{"compound": "K interstitial in hydrogenated amorphous silicon carbonitride (a-SiCN:H, 39 at.% H)", "system": "charge state q = +1, arithmetic mean over cells", "method": "DD-PBE0 on r2SCAN geometries", "remark": "not checked against measurements; the glass is a bond-switching model", "barrier for 10 Å migration out of its deepest site [eV]": 0.79}